DFT results

HfIr6Ga5 (Immm) by r2SCAN -> states at the Fermi level per eV per atom of its element (Hf 5d) 0.23, states at the Fermi level per eV per atom of its element (Ir 5d) 0.30, states at the Fermi level per eV per atom of its element (Ga 4s) 0.035, states at the Fermi level per eV per atom of its element (Ga 4p) 0.11
ordered AuGa₁.₅Al₀.₅ (#115) by r2SCAN -> states at the Fermi level per eV per atom of its element (Au 5d) 0.066, states at the Fermi level per eV per atom of its element (Ga 4s) 0.091, states at the Fermi level per eV per atom of its element (Ga 4p) 0.31, states at the Fermi level per eV per atom of its element (Al 3p) 0.26
Y₂Zn₂Si₃ (#63) by r2SCAN -> states at the Fermi level per eV per atom of its element (Y 4d) 0.28, states at the Fermi level per eV per atom of its element (Zn 3d) 0.006, states at the Fermi level per eV per atom of its element (Si 3p) 0.084
Y₆AsTe₅ (#12) by r2SCAN+rVV10 -> states at the Fermi level per eV per atom of its element (Y 4d) 0.81, states at the Fermi level per eV per atom of its element (As 4s) 0.003, states at the Fermi level per eV per atom of its element (As 4p) 0.033, states at the Fermi level per eV per atom of its element (Te 5s) 0.005, states at the Fermi level per eV per atom of its element (Te 5p) 0.066
La3ZnGa3Ge2 (P-62m) by r2SCAN -> states at the Fermi level per eV per atom of its element (La 5d) 0.44, states at the Fermi level per eV per atom of its element (La 4f) 0.042, states at the Fermi level per eV per atom of its element (Zn 3d) 0.015, states at the Fermi level per eV per atom of its element (Ga 4s) 0.024, states at the Fermi level per eV per atom of its element (Ga 4p) 0.16, states at the Fermi level per eV per atom of its element (Ge 4s) 0.004
YAm₄O₉ (#44) by r2SCAN -> states at the Fermi level per eV per atom of its element (Y 4d) 0.052, states at the Fermi level per eV per atom of its element (Am 6d) 0.028, states at the Fermi level per eV per atom of its element (Am 5f) 1.46, states at the Fermi level per eV per atom of its element (O 2p) 0.21
La₆NiTe₂ (#189) by r2SCAN+rVV10 -> states at the Fermi level per eV per atom of its element (La 5d) 1.04, states at the Fermi level per eV per atom of its element (La 4f) 0.12, states at the Fermi level per eV per atom of its element (Ni 3d) 0.39, states at the Fermi level per eV per atom of its element (Te 5s) 0.016, states at the Fermi level per eV per atom of its element (Te 5p) 0.087
MnIr₂Te₆ (#12) by r2SCAN -> states at the Fermi level per eV per atom of its element (Mn 3d) 0.43, states at the Fermi level per eV per atom of its element (Ir 5d) 0.35, states at the Fermi level per eV per atom of its element (Te 5s) 0.026, states at the Fermi level per eV per atom of its element (Te 5p) 0.33